Simulation summary

C15 HfMo2 by AM05 -> total magnetic moment per atom 0.00 μB/atom
Fe2Ge3 (space group P-4c2, No. 116) by B3LYP -> total magnetic moment per atom 0.00 μB/atom
cubic Heusler Ni2MnGa by r2SCAN+rVV10 -> total magnetic moment per atom 1.18 μB/atom; vs expt.: saturation moment per atom = 1.05 μB
copper iron selenide (space group P-42m, No. 111) by PBE+D3 (remark: D3 may have made this false; in its own antiferromagnetic order) -> total magnetic moment per atom 0.00 μB/atom